[DFT-HSE06] orthorhombic CsYZnTe3 [Cmcm]: energy of formation = -1.30 eV per atom
[DFT-r2SCAN] monoclinic Y2Re2C3 [C2/m]: density = 9.75 g/cm³, energy above competing phases = -17 meV/atom, cohesive energy = 7.02 eV/atom, states at Fermi level = 0.35 per eV per atom